According to LAK on r²SCAN geometries, a metal with a share of the trapped electrons at an O vacancy holding one H (charge -1; with two electrons trapped on metals) in amorphous oxide of Ga and Zn in the atomic ratio 2:1 (remark: such values missed their lab check; a learned potential made the glass; some sites may ionize in a larger cell; some sites include a lasting rearrangement of the glass) has an average absolute value of e²qQ/h (C_Q) for ⁶⁷Zn at 11 such sites occupied by zinc of 25.3 MHz, a minimum magnitude of the ⁶⁷Zn quadrupolar coupling constant C_Q over 11 sites where that atom is Zn of 13.5 MHz, a maximum absolute nuclear quadrupole coupling constant C_Q of zinc-67 among 11 sites where that atom is zinc of 45.3 MHz, a 1σ width of the distribution of zinc-67 quadrupolar coupling (C_Q) magnitudes over 11 Zn sites of 10.6 MHz, an absolute ⁷¹Ga C_Q (mean of 40 sites where that metal is Ga) of 25.9 MHz and a min abs(C_Q) of ⁷¹Ga for 40 sites with Ga as that atom of 13.1 MHz. At the r²SCAN level, the metal atom (of those within 4 Å) whose 1s level changes most at interstitial H (charge +1) in amorphous 1:3:6 indium-gallium-zinc oxide (remark: such values missed their lab check; a learned potential made the glass; some sites aren't minima in HSE06; some sites include a lasting rearrangement of the glass) shows an average absolute value of e²qQ/h (C_Q) for ⁶⁷Zn at 22 such sites occupied by zinc of 29.9 MHz, a minimum magnitude of the ⁶⁷Zn quadrupolar coupling constant C_Q over 22 sites where that atom is Zn of 2.5 MHz, a maximum absolute nuclear quadrupole coupling constant C_Q of zinc-67 among 22 sites where that atom is zinc of 55.1 MHz, a 1σ width of the distribution of zinc-67 quadrupolar coupling (C_Q) magnitudes over 22 Zn sites of 14.4 MHz, a mean abs(C_Q) of ⁶⁷Zn over 4 sites coordinated by 3 O of 53.9 MHz and a mean abs(C_Q) of ⁶⁷Zn over 15 sites coordinated by 4 O of 26.4 MHz. At the LAK on r²SCAN geometries level, the metal atom (of those within 4 Å) whose 1s level changes most at an O vacancy (charge +2) in amorphous 2:1:3 indium-gallium-zinc oxide (remark: such values missed their lab check; a learned potential made the glass; some sites include a lasting rearrangement of the glass) shows an average absolute value of e²qQ/h (C_Q) for ⁶⁷Zn at 17 such sites occupied by zinc of 34.5 MHz, a minimum magnitude of the ⁶⁷Zn quadrupolar coupling constant C_Q over 17 sites where that atom is Zn of 16.2 MHz, a maximum absolute nuclear quadrupole coupling constant C_Q of zinc-67 among 17 sites where that atom is zinc of 59.2 MHz, a 1σ width of the distribution of zinc-67 quadrupolar coupling (C_Q) magnitudes over 17 Zn sites of 14.2 MHz, a mean abs(C_Q) of ⁶⁷Zn over 5 sites coordinated by 3 O of 49.8 MHz and a mean abs(C_Q) of ⁶⁷Zn over 11 sites coordinated by 4 O of 29.1 MHz. At the r²SCAN level, a metal with a share of the trapped electrons at an O vacancy holding one H (charge -1; with two electrons trapped on metals) in amorphous-phase InGaZnO4 (remark: such values missed their lab check; a learned potential made the glass; some sites may ionize in a larger cell; some sites include a lasting rearrangement of the glass; most sites are probably less stable than at charge +1) shows an average absolute value of e²qQ/h (C_Q) for ⁶⁷Zn at 27 such sites occupied by zinc of 21.5 MHz, a minimum magnitude of the ⁶⁷Zn quadrupolar coupling constant C_Q over 27 sites where that atom is Zn of 9.0 MHz, a maximum absolute nuclear quadrupole coupling constant C_Q of zinc-67 among 27 sites where that atom is zinc of 48.1 MHz, a 1σ width of the distribution of zinc-67 quadrupolar coupling (C_Q) magnitudes over 27 Zn sites of 10.0 MHz, an average of abs(C_Q) for zinc-67 over the 5 sites where it is bound to 2 O and 1 H of 27.9 MHz and a mean abs(C_Q) of ⁶⁷Zn over 15 sites coordinated by 3 O of 19.0 MHz. At the HSE06 on r²SCAN geometries level, the nearest metal to an H on metal at interstitial H (charge -1) in amorphous 5:1:6 indium-gallium-zinc oxide (remark: such values missed their lab check; a learned potential made the glass; some sites include a lasting rearrangement of the glass; most sites probably have a lower form) shows an average absolute value of e²qQ/h (C_Q) for ⁶⁷Zn at 18 such sites occupied by zinc of 20.5 MHz, a minimum magnitude of the ⁶⁷Zn quadrupolar coupling constant C_Q over 18 sites where that atom is Zn of 9.4 MHz, a maximum absolute nuclear quadrupole coupling constant C_Q of zinc-67 among 18 sites where that atom is zinc of 30.2 MHz, a 1σ width of the distribution of zinc-67 quadrupolar coupling (C_Q) magnitudes over 18 Zn sites of 6.7 MHz, an average of abs(C_Q) for zinc-67 over the 14 sites where it is bound to 3 O and 1 H of 21.3 MHz and an average of abs(C_Q) for zinc-67 over the 4 sites where it is bound to 4 O and 1 H of 17.5 MHz. According to LAK on r²SCAN geometries, a metal with a share of the trapped electrons at an O vacancy holding one H (charge -1; with two electrons trapped on metals) in amorphous oxide of In and Zn in the atomic ratio 1:5 (remark: such values missed their lab check; a learned potential made the glass; most sites may ionize in a larger cell; some sites include a lasting rearrangement of the glass; most sites are probably less stable than at charge +1) has a mean abs(C_Q) of ⁶⁷Zn over 13 sites coordinated by 3 O of 18.2 MHz.